Computed values

| crystal | space group | functional | modulus of rigidity [GPa] | Young's modulus of elasticity [GPa] |
|---|---|---|---|---|
| orthorhombic Cd2Ga3As3Se2 | No. 44 | r2SCAN+rVV10 | 29 | 76 |